Relaxed structures from a DFT study of an SnS-type monolayer of Sn2SSe (Sn and S above, Sn and Se below)

They can include metastable forms, forms that only their symmetry keeps from distorting, and reference structures, such as a clean host or a free molecule. Many lattices were held, and may come from another functional.

A free-standing sheet (1 S, 1 Se and 2 Sn atoms), relaxed in r2SCAN+rVV10 with the lattice free:
4
Lattice="4.452 0 0 0 4.0615 0 0 0 17" pbc="T T F"
Sn 2.554 2.031 7.026
Se 0.001 0 7.327
S 2.21 2.031 9.576
Sn 0.497 0 9.974

A free-standing sheet (1 S, 1 Se and 2 Sn atoms), relaxed in r2SCAN+rVV10:
4
Lattice="4.452 0 0 0 4.0615 0 0 0 17" pbc="T T F"
Sn 2.428 2.031 7.109
Se 0.202 0 7.247
S 2.428 2.031 9.65
Sn 0.202 0 9.897

A free-standing sheet (1 S, 1 Se and 2 Sn atoms), relaxed in r2SCAN+rVV10:
4
Lattice="4.452 0 0 0 4.0615 0 0 0 17" pbc="T T F"
Sn 2.554 2.031 7.027
Se 0.001 0 7.327
S 2.21 2.031 9.576
Sn 0.497 0 9.974

A free-standing sheet (1 S, 1 Se and 2 Sn atoms), relaxed in r2SCAN+rVV10:
4
Lattice="4.452 0 0 0 4.0615 0 0 0 17" pbc="T T F"
Se 1.107 0 6.805
Sn 2.653 2.031 7.732
Sn 0.008 0 9.372
S 1.493 2.031 10.09

A free-standing sheet (1 S, 1 Se and 2 Sn atoms), relaxed in r2SCAN+rVV10 with the lattice free:
4
Lattice="4.1756 0 0 0 4.1756 0 0 0 17" pbc="T T F"
Sn 2.278 2.088 7.055
Se 0.19 0 7.286
S 2.278 2.088 9.615
Sn 0.19 0 9.947

A free-standing sheet (1 S, 1 Se and 2 Sn atoms), relaxed in r2SCAN+rVV10 with the lattice free:
4
Lattice="4.2071 0.0311 0 0.0311 4.2071 0 0 0 17" pbc="T T F"
Sn 2.344 2.154 7.038
Se 0.131 4.117 7.307
S 2.212 2.023 9.595
Sn 0.347 0.157 9.962

A free-standing sheet (1 S, 1 Se and 2 Sn atoms), relaxed in r2SCAN+rVV10:
4
Lattice="4.452 0 0 0 4.0615 0 0 0 17" pbc="T T F"
Sn 2.428 2.058 7.084
Se 0.202 3.954 7.275
S 2.428 1.895 9.624
Sn 0.202 0.216 9.92

A free-standing sheet (1 S, 1 Se and 2 Sn atoms), relaxed in r2SCAN+rVV10 while held at one point of the path of reversal:
4
Lattice="4.452 0 0 0 4.0615 0 0 0 17" pbc="T T F"
Sn 2.222 2.031 7.073
Se 0.241 0 7.269
S 2.386 2.031 9.631
Sn 0.412 0 9.93

A free-standing sheet (1 S, 1 Se and 2 Sn atoms), relaxed in r2SCAN+rVV10 while held at one point of the path of reversal:
4
Lattice="4.452 0 0 0 4.0615 0 0 0 17" pbc="T T F"
Sn 2.24 2.039 7.051
Se 0.23 0.042 7.249
S 2.391 2.091 9.607
Sn 0.4 3.95 9.908

A free-standing sheet (1 S, 1 Se and 2 Sn atoms), relaxed in r2SCAN+rVV10:
4
Lattice="4.452 0 0 0 4.0615 0 0 0 17" pbc="T T F"
Sn 2.303 2.031 7.026
Se 0.404 0 7.327
S 2.647 2.031 9.576
Sn 4.36 0 9.974

A free-standing sheet (1 S, 1 Se and 2 Sn atoms), relaxed in r2SCAN+rVV10 while held at one point of the path of reversal:
4
Lattice="4.452 0 0 0 4.0615 0 0 0 17" pbc="T T F"
Sn 2.478 2.052 7.058
Se 0.19 3.959 7.253
S 2.424 1.897 9.601
Sn 0.17 0.216 9.899

A free-standing sheet (1 S, 1 Se and 2 Sn atoms), relaxed in r2SCAN with the lattice free:
4
Lattice="4.5866 0 0 0 4.0444 0 0 0 17" pbc="T T F"
Sn 2.672 2.022 7.058
Se 4.556 0 7.351
S 2.242 2.022 9.599
Sn 0.537 0 9.991

A free-standing sheet (1 S, 1 Se and 2 Sn atoms), relaxed in r2SCAN:
4
Lattice="4.5866 0 0 0 4.0444 0 0 0 17" pbc="T T F"
Sn 2.502 2.022 7.133
Se 0.208 0 7.232
S 2.502 2.022 9.663
Sn 0.208 0 9.874

A free-standing sheet (1 S, 1 Se and 2 Sn atoms), relaxed in r2SCAN:
4
Lattice="4.5866 0 0 0 4.0444 0 0 0 17" pbc="T T F"
Sn 2.672 2.022 7.014
Se 4.556 0 7.305
S 2.242 2.022 9.555
Sn 0.537 0 9.945

A free-standing sheet (1 S, 1 Se and 2 Sn atoms), relaxed in r2SCAN:
4
Lattice="4.5866 0 0 0 4.0444 0 0 0 17" pbc="T T F"
Sn 2.151 2.022 7.018
Se 0.191 0 7.323
S 2.408 2.022 9.58
Sn 0.671 0 9.981

A free-standing sheet (1 S, 1 Se and 2 Sn atoms), relaxed in r2SCAN:
4
Lattice="4.5866 0 0 0 4.0444 0 0 0 17" pbc="T T F"
Se 1.163 0 6.813
Sn 2.714 2.022 7.759
Sn 0.026 0 9.345
S 1.517 2.022 10.082

A free-standing sheet (1 S, 1 Se and 2 Sn atoms), relaxed in r2SCAN with the lattice free:
4
Lattice="4.1983 0 0 0 4.1983 0 0 0 17" pbc="T T F"
Sn 2.29 2.099 7.068
Se 0.191 0 7.272
S 2.29 2.099 9.626
Sn 0.191 0 9.934

A free-standing sheet (1 S, 1 Se and 2 Sn atoms), relaxed in r2SCAN with the lattice free:
4
Lattice="4.2382 0.0376 0 0.0376 4.2382 0 0 0 17" pbc="T T F"
Sn 2.377 2.186 7.05
Se 0.13 4.139 7.296
S 2.22 2.029 9.605
Sn 0.357 0.166 9.95

A free-standing sheet (1 S, 1 Se and 2 Sn atoms), relaxed in r2SCAN:
4
Lattice="4.5866 0 0 0 4.0444 0 0 0 17" pbc="T T F"
Sn 2.502 2.067 7.108
Se 0.208 3.925 7.262
S 2.502 1.862 9.636
Sn 0.208 0.235 9.896

A free-standing sheet (1 S, 1 Se and 2 Sn atoms), relaxed in r2SCAN while held at one point of the path of reversal:
4
Lattice="4.5866 0 0 0 4.0444 0 0 0 17" pbc="T T F"
Sn 2.204 2.022 7.05
Se 0.293 0 7.243
S 2.44 2.022 9.616
Sn 0.484 0.001 9.909

A free-standing sheet (1 S, 1 Se and 2 Sn atoms), relaxed in r2SCAN:
4
Lattice="4.5866 0 0 0 4.0444 0 0 0 17" pbc="T T F"
Sn 2.331 2.022 7.033
Se 0.448 0 7.327
S 2.762 2.022 9.575
Sn 4.466 0 9.967

A free-standing sheet (1 S, 1 Se and 2 Sn atoms), relaxed in PBEsol with the lattice free:
4
Lattice="4.2252 0 0 0 4.1353 0 0 0 17" pbc="T T F"
Se 0.104 0 7.229
Sn 2.324 2.068 7.151
S 2.197 2.068 9.714
Sn 0.369 0 9.906

A free-standing sheet (1 S, 1 Se and 2 Sn atoms), relaxed in PBEsol:
4
Lattice="4.2252 0 0 0 4.1353 0 0 0 17" pbc="T T F"
Sn 2.305 2.068 7.145
Se 0.192 0 7.18
S 2.305 2.068 9.703
Sn 0.192 0 9.857

A free-standing sheet (1 S, 1 Se and 2 Sn atoms), relaxed in PBEsol:
4
Lattice="4.2252 0 0 0 4.1353 0 0 0 17" pbc="T T F"
Sn 2.324 2.068 7.122
Se 0.104 0 7.201
S 2.197 2.068 9.684
Sn 0.369 0 9.878

A free-standing sheet (1 S, 1 Se and 2 Sn atoms), relaxed in PBEsol:
4
Lattice="4.2252 0 0 0 4.1353 0 0 0 17" pbc="T T F"
Se 0.987 0 6.808
Sn 2.551 2.068 7.669
Sn 4.208 0 9.436
S 1.472 2.068 10.087

A free-standing sheet (1 S, 1 Se and 2 Sn atoms), relaxed in PBEsol with the lattice free:
4
Lattice="4.16 0 0 0 4.16 0 0 0 17" pbc="T T F"
Sn 2.269 2.08 7.137
Se 0.189 0 7.185
S 2.269 2.08 9.699
Sn 0.189 0 9.865

A free-standing sheet (1 S, 1 Se and 2 Sn atoms), relaxed in PBEsol with the lattice free:
4
Lattice="4.1732 0.0122 0 0.0122 4.1732 0 0 0 17" pbc="T T F"
Sn 2.289 2.1 7.127
Se 0.152 4.124 7.195
S 2.222 2.032 9.69
Sn 0.294 0.105 9.873

A free-standing sheet (1 S, 1 Se and 2 Sn atoms), relaxed in PBEsol:
4
Lattice="4.2252 0 0 0 4.1353 0 0 0 17" pbc="T T F"
Sn 2.305 2.073 7.131
Se 0.192 4.068 7.193
S 2.305 1.982 9.692
Sn 0.192 0.147 9.87

A free-standing sheet (1 S, 1 Se and 2 Sn atoms), relaxed in PBEsol while held at one point of the path of reversal:
4
Lattice="4.2252 0 0 0 4.1353 0 0 0 17" pbc="T T F"
Sn 2.322 2.067 7.113
Se 0.138 0.01 7.167
S 2.22 2.081 9.675
Sn 0.313 4.112 9.846

A free-standing sheet (1 S, 1 Se and 2 Sn atoms), relaxed in PBEsol:
4
Lattice="4.2252 0 0 0 4.1353 0 0 0 17" pbc="T T F"
Sn 2.286 2.068 7.122
Se 0.28 0 7.2
S 2.412 2.068 9.685
Sn 0.016 0 9.878

A free-standing sheet (1 S, 1 Se and 2 Sn atoms), relaxed in LDA with the lattice free:
4
Lattice="4.1769 0 0 0 4.0976 0 0 0 17" pbc="T T F"
Sn 2.294 2.049 7.146
Se 0.106 0 7.248
S 2.181 2.049 9.697
Sn 0.355 0 9.91

A free-standing sheet (1 S, 1 Se and 2 Sn atoms), relaxed in LDA:
4
Lattice="4.1769 0 0 0 4.0976 0 0 0 17" pbc="T T F"
Sn 2.278 2.049 7.139
Se 0.19 0 7.201
S 2.278 2.049 9.686
Sn 0.19 0 9.863

A free-standing sheet (1 S, 1 Se and 2 Sn atoms), relaxed in LDA:
4
Lattice="4.1769 0 0 0 4.0976 0 0 0 17" pbc="T T F"
Sn 2.294 2.049 7.118
Se 0.106 0 7.221
S 2.181 2.049 9.668
Sn 0.356 0 9.882

A free-standing sheet (1 S, 1 Se and 2 Sn atoms), relaxed in LDA:
4
Lattice="4.1769 0 0 0 4.0976 0 0 0 17" pbc="T T F"
Se 0.963 0 6.827
Sn 2.535 2.049 7.656
Sn 4.146 0 9.448
S 1.468 2.049 10.069

A free-standing sheet (1 S, 1 Se and 2 Sn atoms), relaxed in LDA with the lattice free:
4
Lattice="4.1203 0 0 0 4.1203 0 0 0 17" pbc="T T F"
Sn 2.247 2.06 7.131
Se 0.187 0 7.206
S 2.247 2.06 9.682
Sn 0.187 0 9.871

A free-standing sheet (1 S, 1 Se and 2 Sn atoms), relaxed in LDA with the lattice free:
4
Lattice="4.1313 0.0106 0 0.0106 4.1313 0 0 0 17" pbc="T T F"
Sn 2.264 2.077 7.122
Se 0.15 4.084 7.215
S 2.204 2.016 9.674
Sn 0.285 0.098 9.878

A free-standing sheet (1 S, 1 Se and 2 Sn atoms), relaxed in LDA:
4
Lattice="4.1769 0 0 0 4.0976 0 0 0 17" pbc="T T F"
Sn 2.278 2.053 7.126
Se 0.19 4.033 7.213
S 2.278 1.972 9.676
Sn 0.19 0.137 9.875

A free-standing sheet (1 S, 1 Se and 2 Sn atoms), relaxed in LDA while held at one point of the path of reversal:
4
Lattice="4.1769 0 0 0 4.0976 0 0 0 17" pbc="T T F"
Sn 2.294 2.048 7.107
Se 0.133 0.01 7.189
S 2.199 2.06 9.657
Sn 0.311 4.077 9.852

A free-standing sheet (1 S, 1 Se and 2 Sn atoms), relaxed in LDA:
4
Lattice="4.1769 0 0 0 4.0976 0 0 0 17" pbc="T T F"
Sn 2.262 2.049 7.118
Se 0.273 0 7.22
S 2.376 2.049 9.669
Sn 0.024 0 9.882

A free-standing sheet (4 S, 4 Se and 8 Sn atoms), loosely relaxed in r2SCAN+rVV10:
16
Lattice="8.904 0 0 0 8.123 0 0 0 17" pbc="T T F"
Sn 2.399 2.089 7.036
Sn 6.815 2.082 7.027
Sn 2.363 6.144 7.027
Sn 6.852 6.15 7.036
Se 4.97 0.049 7.322
Se 4.659 3.894 7.269
Se 0.518 4.111 7.321
Se 0.207 7.955 7.269
S 2.39 1.813 9.582
S 7.262 2.096 9.58
S 6.842 5.874 9.582
S 2.81 6.158 9.58
Sn 0.208 0.208 9.917
Sn 4.66 4.27 9.916
Sn 4.385 0.102 9.973
Sn 8.837 4.163 9.973

A free-standing sheet (4 S, 4 Se and 8 Sn atoms), loosely relaxed in r2SCAN+rVV10:
16
Lattice="8.904 0 0 0 8.123 0 0 0 17" pbc="T T F"
Sn 2.371 2.087 7.031
Sn 6.823 6.148 7.031
Sn 6.849 2.086 7.052
Sn 2.397 6.147 7.052
Se 0.522 0.054 7.323
Se 0.235 3.908 7.272
Se 4.974 4.116 7.323
Se 4.687 7.97 7.272
S 6.862 1.83 9.597
S 2.816 2.099 9.584
S 2.41 5.892 9.597
S 7.268 6.161 9.584
Sn 4.667 0.211 9.92
Sn 0.215 4.273 9.92
Sn 8.851 0.104 9.975
Sn 4.399 4.166 9.975
